Compound	Symmetry	System	Method	Remark	Ionization potential [eV]
(010)-oriented SrScCuTe3 surface	No. 11	10.5 Å film	optB88-vdW	-	4.55
BiInTe3	No. 11	2D slab, 1 layer	HSE06+D3	-	5.54
W2S3Te	C2/m	sheet, 2 layers	DFT-LDA	-	4.42
(100)-oriented arsenopyrite-type FeAsTe surface	-	11.2 Å film	EV93	-	4.35
Ga3Al2P4Sb	R3m	(11-20) surface, 3.9 Å film	r2SCAN meta-GGA	-	5.76
PbSnS2	Pmmn	(010) surface, 11.7 Å film	DFT (PBEsol)	-	4.26
(100)-oriented Nb3AsP2 surface	No. 43	3.6 Å film	MGGAC	-	4.62
(100)-oriented Ca4ZnO5 surface	No. 79	11.0 Å film	DFT (PBEsol)	-	4.09
(100)-oriented Mg2CuInS4 surface	No. 121	14.0 Å film	r2SCAN meta-GGA	-	5.15
(100)-oriented BaAg2SnS2Se2 surface	No. 5	8.2 Å film	DFT (PBEsol)	-	5.14
(11-20)-oriented KNaPH surface	No. 156	9.9 Å film	HSE06 hybrid DFT	-	3.38
CdZn2STe2	I-4m2	(100) surface, 4.2 Å film	r2SCAN meta-GGA	-	5.27
Ga3TeSeS	-	Al_Ga (next to 1 Ga, 1 S and 2 Te) in a sheet, 5.56% Al	MVS	doubtful	5.93
SnPt3S8	P2/m	sheet, 2 layers	HSE06+D3	-	6.66
ZrS2Br2	-	Cl_Br in a sheet, 25% Cl	DFT-LDA	doubtful: the result may have an error that comes from the set-up or the analysis	6.36
(11-20)-oriented ordered Li3As0.5Sb0.5 surface	No. 187	9.0 Å film	mBEEF	-	4.26